Computed values

[DFT-PBEsol] Ta₅WRu₄ (P4/mmm, No. 123): volume per atom = 15.7 Å³/atom